BeCd3S4 (P-43m) (+0.5% biaxial strain in the (001) plane) was studied in r2SCAN, where its cell volume per atom equals 22.2 Å³ per atom.

Within PET-MAD-S 1.6 (machine-learned potential), Li2NaInI4 (#10) (remark: without LO-TO splitting) is found to have a highest Γ-point phonon frequency of 229 cm-1.

Within rVV10, K2YO6I (#225) (under biaxial strain of +2% in the (001) plane) is found to have a calculated lowest direct band-gap energy E_dir of 1.645 eV.

Within r2SCAN, RuCo2Si3 (P4/mmm) (remark: doubtful: it includes the strain energy of another functional's geometry) is found to have an E_form of -0.39 eV/atom.

Sc2InGaO6 (P-3m1) (-3% uniaxial strain along [0001], other dimensions held) was studied in PBEsol, where its E_strain equals 9.786 meV per atom and its uniaxial stress (tension positive) equals -8.502 GPa.

Sc3Ir2In3 (#189) (keeping the Ti3Ir2In3 lattice) was studied in MS2, where its N(E) within ~0.2 eV of E_F equals 0.583 states/eV per atom.

InCdF3 (#221) was studied in vdW-DF-cx (remark: without LO-TO splitting), where its highest Γ-point phonon frequency equals 453 cm-1.

Within PBEsol, Mg4Cd2TeSe5 (P1) (-2% uniaxial strain along [001]) (remark: without LO-TO splitting) is found to have a highest Γ-point phonon frequency of 293 cm-1.

Within PBEsol, CsMg2Zn2As3 (#47) is found to have a lowest q = 0 optical phonon frequency ν_opt (minus sign if imaginary) of 44.83 cm-1.

Within AK13, Al3GaGeAs2Se (#8) (remark: doubtful) is found to have a hole effective mass m_h* harmonically averaged over directions of 0.385 m_e.

Within BEEF-vdW, BeZn4S5 (#119) is found to have a cell volume per atom of 19.2 Å³ per atom.

ScCoAl5 (P4/mmm) was studied in r2SCAN, where its electrical resistivity at 300 K equals 10.8 μΩ·cm.

Nb2Co (I4/mcm) was studied in TM, where its cell volume per atom equals 15.3 Å³ per atom.

Within PBEsol, Fe3S4 (Fd-3m) (remark: doubtful) is found to have a total magnetic moment per atom of 0.26 μB per atom.

Within PET-MAD-S 1.6 (machine-learned potential), InAl2PBi2 (#156) is found to have an elastic constant C44 of 24.18 GPa, a ν_VRH of 0.291, an aggregate compressional wave velocity V_P of 3.753 km s⁻¹, a transverse elastic wave velocity in the polycrystal of 2.038 km s⁻¹ and a Debye temperature from elastic constants of 218.2 K.

Ti3Cu2 (#139) (at 4 gigapascals) was studied in r2SCAN, where its N(E) within ~0.2 eV of E_F equals 0.999 states/eV per atom.